Computed values

We ran PET-MAD-S 1.6 (machine-learned potential) on SnHgNa$_{2}$Cl$_{6}$ in R3, #146 and found that its shear modulus (VRH average) is 7.24 GPa, its Young's modulus (Voigt–Reuss–Hill average) is 19.96 GPa, its c$_{11}$ is 37.34 GPa, its c$_{12}$ is 23.28 GPa, its c$_{13}$ is 22.24 GPa and its c$_{33}$ is 36.03 GPa.
When NbLuO$_{4}$ in F-43m, #216 is calculated with r²SCAN (remark: without LO-TO splitting), the highest Γ-point phonon frequency is 968 cm-1.
When SnMgCl$_{6}$ in R-3, #148 is calculated with PBEsol, the mean atomic volume is 23 A^3/atom.
We ran r²SCAN on Ga$_{2}$CS in I-42d, #122 (biaxial ε$_{∥}$ = -2.4%, (100) plane) (remark: doubtful: two programs disagree under PBEsol) and found that its c-axis length is 9.575 Å, its average nearest-neighbor distance ⟨d$_{NN}$⟩ is 2.066 Å, its minimum first-shell distance around C is 1.958 Å and its longest C–neighbour distance in the first coordination sphere is 1.961 Å.
When FeN2 in Pnnm is calculated with PBEsol, the mean atomic volume is 7 A^3/atom.
We ran r2SCAN+SOC on PbSi$_{3}$Ge$_{4}$ in P3m1, #156 and found that its density of states within about 0.2 eV of the Fermi energy is 0.133 states/eV per atom.
When BaS3 in C2/m is calculated with LDA, the heat of formation is -1.3 eV atom⁻¹.
When ScGe in Cmcm (+3% shear strain between [001] and [100]) is calculated with GAM, the calculated VBM–CBM gap is 0.0 eV.
We ran HSE06 on InPd$_{3}$ in Pm-3m, #221 (biaxial ε$_{∥}$ = +1.5%, (111) plane) and found that its calculated VBM–CBM gap is 0.0 eV.
We ran HSE06 on Mg2Ta2O7 in C2/m (remark: without LO-TO splitting) and found that its highest Γ-point phonon frequency is 965 cm-1.
We ran HSE06 on ordered Cs$_{0.5}$K$_{0.5}$HBr$_{2}$ in I422, #97 (lattice fixed to that of CsKH$_{2}$Cl$_{4}$) and found that its calculated minimum vertical band gap is 5.726 eV.
When YSeI in Pmmn, #59 (biaxial ε$_{∥}$ = -2%, (001) plane) is calculated with HSE06+D3, the mean atomic volume is 36 A^3/atom.
We ran PBEsol on InAlZn2 in P4/mmm (remark: without LO-TO splitting) and found that its highest Γ-point phonon frequency is 228 cm-1.
We ran PET-OMAD-S (machine-learned potential) on CuAuY in I4mm, #107 and found that its c$_{44}$ is 26.08 GPa, its VRH Poisson's ratio is 0.353, its aggregate compressional wave velocity V$_{P}$ is 3.705 km s⁻¹, its isotropic aggregate V$_{S}$ is 1.766 km s⁻¹ and its elastic Debye temperature θ$_{D}$ is 222.9 K.
We ran PBEsol0 on Ca$_{2}$TeO in P4/mmm, #123 and found that its calculated VBM–CBM gap is 3.1 eV.
When BaZn2Sn in R-3m is calculated with r²SCAN, the heat of formation is -0.3 eV atom⁻¹.